DFT results

initially bare TiN(100), then modified (added H: 2.8 per nm²), recoil ejection of TiH from the surface, kick along the outward normal to the group TiH as a whole, which has 5 Ti-N bonds to the surface and whose Ti lies 1.74 Å below the highest atom, 0.71 nm² cell at 0 K by r2SCAN molecular dynamics (remark: not checked against measurements) → est. post-escape outward K.E. of TiH (recoil energy 8.873 eV) 0.06 eV, est. post-escape outward K.E. of TiH (recoil energy 9.361 eV) 0.65 eV, est. post-escape outward K.E. of TiH (recoil energy 12.21 eV) 3.33 eV